Task: estimate the PBE+D3(BJ) result for alpha-HgI₂ (+1.2% biaxial strain parallel to (001)).
Answer: ε⊥ (normal to the (001) plane) -1.731 %

Q: What does DFT (PBE) give for In₃GaP₄ (space group P4̄m2) (+1.6% biaxial strain parallel to (001))?
A: The ε⊥ (normal to the (001) plane) is -1.611 %.

Q: What does DFT (PBEsol) give for Ga₆InAlN₈ (space group P4̄2m) (+1% biaxial strain parallel to (001))?
A: The ε⊥ (normal to the (001) plane) is -1.141 %.

Task: estimate the DFT (PBEsol) result for orthorhombic ZnGeN₂ (space group Pna2₁) (+3% biaxial strain parallel to (001)) (remark: doubtful).
Answer: ε⊥ (normal to the (001) plane) -1.500 %

Q: What does DFT (PBE) give for Ba₂ZrTiO₆ (space group P4mm) (-3.6% biaxial strain parallel to (001))?
A: The ε⊥ (normal to the (001) plane) is 8.543 %.

Task: estimate the DFT (PBEsol) result for CoAgCuAl (space group I4̄m2) (+2% biaxial strain parallel to (001)).
Answer: ε⊥ (normal to the (001) plane) -3.050 %

Task: estimate the DFT (PBEsol) result for CoFeN₂ (space group P4̄m2) (+1.6% biaxial strain parallel to (001)).
Answer: ε⊥ (normal to the (001) plane) -2.155 %

Q: What does DFT (PBEsol) give for FePt3 (space group P4/mmm) (+1% biaxial strain in the (001) plane)?
A: The ε⊥ (normal to the (001) plane) is -1.207 %.

Q: What does DFT (PBEsol) give for Sr₂TiNbO₆ (space group P4/mmm) (+1.5% biaxial strain parallel to (001))?
A: The ε⊥ (normal to the (001) plane) is -0.750 %.

Task: estimate the DFT (PBEsol) result for Na₄SSe (space group P4/mmm) (+2% biaxial strain parallel to (001)).
Answer: ε⊥ (normal to the (001) plane) -1.220 %

Q: What does DFT (PBEsol) give for Sr₃ZrHf₂O₉ (space group P4/mmm) (+1.5% biaxial strain parallel to (001))?
A: The ε⊥ (normal to the (001) plane) is -0.600 %.

Task: estimate the DFT (PBE) result for CaMgTa₂N₄ (space group I4̄m2) (-2.25% biaxial strain parallel to (001)).
Answer: ε⊥ (normal to the (001) plane) 0.980 %

Task: estimate the DFT (PBEsol) result for VMnZn₆ (space group P4/mmm) (-0.8% biaxial strain parallel to (001)) (remark: doubtful).
Answer: ε⊥ (normal to the (001) plane) 0.815 %

Task: estimate the DFT (PBE) result for HfZrGeSiO₈ (space group I4̄) (+1.6% biaxial strain parallel to (001)).
Answer: ε⊥ (normal to the (001) plane) -1.404 %

Task: estimate the DFT (PBE) result for Cu4InAu3Sn4 (space group P4mm) (+1.6% biaxial strain in the (001) plane).
Answer: ε⊥ (normal to the (001) plane) -1.312 %

Task: estimate the DFT (PBEsol) result for CoNiSi4 (space group P4/mmm) (-1% biaxial strain in the (001) plane).
Answer: ε⊥ (normal to the (001) plane) 1.238 %

Q: What does DFT (PBE) give for Ti₂Co₃Al₃ (space group P4̄m2) (-1.5% biaxial strain parallel to (001))?
A: The ε⊥ (normal to the (001) plane) is 1.613 %.

Q: What does DFT (PBE) give for defect chalcopyrite ZnIn₂Se₄ (+2% biaxial strain parallel to (001))?
A: The ε⊥ (normal to the (001) plane) is -1.934 %.

Q: What does DFT (LDA) give for BaCdPF (space group P4/nmm) (+1.5% biaxial strain parallel to (001))?
A: The ε⊥ (normal to the (001) plane) is -1.728 %.

Q: What does DFT (PBEsol) give for CeRu₂Si₂ (space group I4/mmm) (-1.5% biaxial strain parallel to (001))?
A: The ε⊥ (normal to the (001) plane) is 1.362 %.

Q: What does DFT (PBE) give for tetragonal Fe2As (space group P4/nmm) (+0.75% biaxial strain in the (001) plane)?
A: The ε⊥ (normal to the (001) plane) is -0.589 %.

Task: estimate the DFT (PBE) result for RuNiAl2 (space group P4/mmm) (+0.8% biaxial strain in the (001) plane).
Answer: ε⊥ (normal to the (001) plane) -0.582 %

Task: estimate the DFT (PBE) result for TaWMo₂Si₈ (space group I4̄m2) (+2% biaxial strain parallel to (001)).
Answer: ε⊥ (normal to the (001) plane) -0.726 %

Q: What does DFT (r2SCAN) give for Cu₁₅Al₄ (space group P4/mmm) (-2% biaxial strain parallel to (001))?
A: The ε⊥ (normal to the (001) plane) is 2.648 %.

Q: What does DFT (PBE) give for Sr₂HfZrO₆ (space group I4/m) (-1% biaxial strain parallel to (001))?
A: The ε⊥ (normal to the (001) plane) is 0.537 %.

Q: What does DFT (PBE) give for SnSi₆C₇ (space group I4̄m2) (+1% biaxial strain parallel to (001))?
A: The ε⊥ (normal to the (001) plane) is -0.707 %.

Q: What does DFT (PBEsol) give for Hf₄NbN₅ (space group I4/mmm) (+4.5% biaxial strain parallel to (001))?
A: The ε⊥ (normal to the (001) plane) is -1.688 %.

Task: estimate the DFT (PBEsol) result for PbZnO2 (space group P4/nmm) (+1% biaxial strain in the (001) plane).
Answer: ε⊥ (normal to the (001) plane) -1.069 %

Task: estimate the DFT (PBE) result for Ta₂Se₈I (space group I422) (+1.6% biaxial strain parallel to (001)).
Answer: ε⊥ (normal to the (001) plane) -0.148 %

Q: What does DFT (PBEsol) give for Si₃C₂Ge (space group I4̄m2) (-3% biaxial strain parallel to (001))?
A: The ε⊥ (normal to the (001) plane) is 2.566 %.

Q: What does DFT (PBEsol) give for Y₂AuCuSb₄ (space group P4̄m2) (+2% biaxial strain parallel to (001))?
A: The ε⊥ (normal to the (001) plane) is -2.477 %.

Q: What does DFT (PBEsol) give for Ruddlesden–Popper KLaTiO₄ (+2% biaxial strain parallel to (001))?
A: The ε⊥ (normal to the (001) plane) is -2.125 %.